Zn₂SnAs₂Se (I4̄m2), temperature: 300 / r2SCAN / lattice thermal conductivity along the most conductive direction at room temperature (BTE, r2SCAN): 15.19 W m-1 K-1 / isotopically pure average lattice thermal conductivity at room temperature (r2SCAN, BTE): 13.90 W m-1 K-1 / four-phonon (4ph) share of scattering among the phonons responsible for heat transport at room temperature from the Peierls–Boltzmann equation in r2SCAN: 11.6 % / phonon MFP at 50% of cumulative κ_L at room temperature from the Boltzmann transport equation with r2SCAN: 163.0 nm / κ_L along a at room temperature (BTE, r2SCAN): 15.19 W m-1 K-1 / b-axis κ_l at room temperature obtained by solving the BTE with the r²SCAN functional: 15.19 W m-1 K-1
ScZr₄Os₅ (C2/m) / Ziman's formula (on r²SCAN's electron-phonon coupling, with PBEsol's spin-orbit correction) / phonon-limited TCR at room temperature (r2SCAN, including any SOC correction): 0.367 % per K
Ag₃Ir₅S₉ (R3̄) / DD-r²SCANH with spin-orbit coupling / computed band-gap energy: 1.53 eV
Hf₂IrCuGe₂ (I4̄2d) / HSE06 / total magnetic moment per atom: 0.00 Bohr magnetons per atom
PdPtS₂ (P4₂/m) / r2SCAN / crystallographic density D_x: 8.79 g/cm³ / formation energy with respect to competing phases: 15 meV/atom / cohesive energy: 4.41 eV per atom
Ga₃Al (Pm3̄m) / r2SCAN / total magnetic moment per atom: 0.00 Bohr magnetons per atom
BeSiO₃ (Ibam) / HSE06 / V/N: 10.6 Å³ per atom
Gd₂CF₂ (P3̄m1) / HSE06 / computed band-gap energy: 1.85 eV
BaSr4Ti8Sn3O24 (Pmm2) / r2SCAN / E_form: -3.08 eV per atom
In₂TiSe₅ (C2/m) / r2SCAN / V/N: 26.2 Å³ per atom
Cu₂Ta₄O₁₁ (C2/c) / r2SCAN / bulk modulus B: 189 GPa
GeSiO₄ (Cmmm) / r2SCAN / computed direct band gap: 4.06 eV
YRh₂ (Fd3̄m) / r2SCAN / crystallographic density D_x: 9.28 g/cm³ / formation energy with respect to competing phases: -84 meV/atom / cohesive energy: 5.77 eV per atom / DOS at E_F: 0.48 per eV per atom
ilmenite-type NiMnO3 (R-3), (0001) surface / r²SCAN+U / IP: 5.78 eV
Pt₂TiO₆ (P4₂/mnm) / HSE06 / computed band-gap energy: 2.09 eV
half-Heusler HfIrSb / HSE06 / computed direct band gap: 1.66 eV
Pd2Be17 (P-6m2), (11-23) surface / r2SCAN / specific surface energy: 1.89 J/m^2
CsHgSb (Pbca) / r2SCAN / total magnetic moment per atom: 0.00 Bohr magnetons per atom
Tm₅H₄F₁₁ (P3̄m1) / r2SCAN (remark: 4f moments left out) / total magnetic moment per atom: 0.00 Bohr magnetons per atom
NbMoC₂ (P6₃/mmc) / r2SCAN / bulk modulus B: 331 GPa
KBaPrTeS2 (Cmcm) / r²SCAN+rVV10 (remark: 4f moments left out) / total magnetic moment per atom: 0.00 Bohr magnetons per atom
La₅NdAl₆O₁₈(101̄4) (P321) / r2SCAN / specific surface energy: 1.51 J/m^2
HoIr₃B₂ (P6/mmm) / r2SCAN / bulk resistivity at room temperature: 52.4 μΩ cm
thionyl fluoride (Pmn2₁) / r²SCAN+rVV10 / V/N: 15.3 Å³ per atom
Ba3La2Ge3O12 (Ia-3d), temperature: 300 / Boltzmann equation in PET-MAD, on a structure that the potential relaxed and DFT didn't / mean lattice thermal conductivity κ_L at room temperature (BTE, machine learning potential): 2.16 W m-1 K-1 / κ_L along the highest-κ_L direction (BTE, MLIP, 300 K): 2.16 W m-1 K-1 / phonon thermal conductivity κ_ph in the direction where it is lowest, from the Boltzmann equation with an ML potential at room temperature: 2.16 W m-1 K-1 / κ_ph anisotropy ratio (max/min, 300 K, MLFF + BTE): 1.00 / directionally averaged lattice thermal conductivity κ_L of the isotopically pure crystal at room temperature from the phonon BTE with an ML potential: 2.16 W m-1 K-1 / MLIP-BTE average phonon linewidth normalized by frequency at room temperature: 2.27 %
CdInPS (Pmn2₁) / HSE06 / E_form: -0.54 eV per atom
TeS (P3221) / DD-r²SCANH with spin-orbit coupling / computed band-gap energy: 1.26 eV
MgSi₃P₂ (I4̄m2) / G0W0@r²SCAN / computed min. direct gap (G0W0, incl. SOC): 1.00 eV / smallest vertical gap minus band gap by single-shot GW including spin-orbit effects: 0.00 eV
CsW₂O₆ (Fd3̄m) / r2SCAN / maximum magnetic moment on an individual atom: 0.23 μ_B / net magnetization: 0.08 T / energy of the lowest non-ferromagnetic order relative to the ferromagnetic state: 11 meV per magnetic atom
LiSi₂P₃ (Cmc2₁) / HSE06 / computed direct band gap: 2.38 eV / crystallographic density D_x: 2.27 g/cm³ / formation energy with respect to competing phases: 5 meV/atom
CaBi2O4 (P1) / Meep, on r²SCAN with the gap of HSE06 / WGP ER (λ = 193 nm): 43.5 dB / WGP transmittance at 193 nm: 27 %
KTl5O3 (P31m) / r2SCAN / bulk modulus B: 22 GPa